compound & space group & method & formation energy from the elements [eV per atom] \\
\hline
Pt₅Ge & C2/m & r²SCAN & -0.20 \\
Li₃YBi₂ & P3̄m1 & r²SCAN & -0.81 \\